Simulation summary

Ga3NPAs (space group P3m1), substitutional Se impurity at the P site (SeP), site fraction 1/4
functional: DFT-PBE
electronic density of states near the Fermi level (within about 0.4 eV): 0.084 states/eV per atom

CoPtAl2 (space group P4/mmm)
functional: DFT (r2SCAN)
electronic density of states near the Fermi level (within about 0.4 eV): 0.282 states/eV per atom
spin polarization near the Fermi level: 20.77 %
max. atomic spin moment m_s: 1.005 μ_B

half-Heusler MgAuSn (space group F-43m), neutral missing Mg atom (VMg), 24 atoms/cell
functional: DFT-PBE
remark: doubtful
electronic density of states near the Fermi level (within about 0.4 eV): 0.379 states/eV per atom

FeB-type TiSi (space group Pnma)
functional: DFT (LDA)
electronic density of states near the Fermi level (within about 0.4 eV): 0.400 states/eV per atom